With r2SCAN meta-GGA, we obtain for ZnO (P63mc) at a doping level of 2.6×10²¹ cm⁻³ (6.25% substitution of Zn by Cd) (ordered doping, neutral 3m-symmetry centers, lattice parameters constrained to those of the undoped r2SCAN crystal) (remark: not checked against measurements) a ⟨d_NN⟩ around Cd of 2.138 Å, a shortest nearest-neighbour bond length at the cadmium atom of 2.131 Å, a largest first-shell Cd–neighbor separation of 2.160 Å, a Cd offset from the regular lattice position of 0.05 Å and a mean nearest-neighbour distance at the substitution site in the pristine host of 1.973 Å.